Computed values

When a neutral Zr vacancy in Hf2Zr2Al3 (Cmmm) (28-atom cell) is calculated with DFT-r2SCAN, the density of states within about 0.4 eV of the Fermi level is 0.643 states/eV per atom.
We ran optB86b-vdW on a substitutional gallium impurity at the iron site (site 1 of 6) in Fe<sub>11</sub>Co (P-6m2) (9.09% Ga substitution) and found that its density of states within about 0.4 eV of the Fermi level is 1.342 states/eV per atom, its spin polarisation near the Fermi level is 2.18 % and its largest spin moment on one atom is 0.825 μB.
When a substitutional aluminum impurity at the silicon site in MoIrSi (Pnma) (1 out of 8) is calculated with HISS, the density of states within about 0.4 eV of the Fermi level is 0.251 states/eV per atom.
When a substitutional aluminum impurity at the nickel site in NiCo<sub>2</sub>O<sub>4</sub> (I4<sub>1</sub>/amd) (1 out of 4) is calculated with DFT-r2SCAN (remark: doubtful: the run may have ended in a false, metastable or unconverged electronic or spin state), the density of states within about 0.4 eV of the Fermi level is 0.463 states/eV per atom, the spin polarisation near the Fermi level is -18.06 %, the net spin moment of the cell is 20.48 μB and the largest spin moment on one atom is 2.897 μB.